First-principles data

Si with 1.5×10¹³ cm⁻³ Ga at +0.42% strain
functional: effective-mass theory with HSE06 parameters and dopant level
EB: 44.6 meV

strained Si:Al (N_Al = 9×10¹⁴ cm⁻³, ε = +0.36%)
functional: VASP (r²SCAN)
EB: 40.6 meV
square root of the mean-square radius: 2.65 nm
T_freeze-out: 75.7 K

GaAs (dopant: Ge, doping level: 1×10¹³/cm³, strain: −0.31%)
functional: effective-mass theory with HSE06 parameters and dopant level
EB: 29.3 meV
square root of the mean-square radius: 3.41 nm

Mg-doped GaP (1.2×10¹⁵ cm⁻³) under +0.52% strain
functional: VASP (r²SCAN)
EB: 45.3 meV
square root of the mean-square radius: 2.47 nm
T_freeze-out: 83.6 K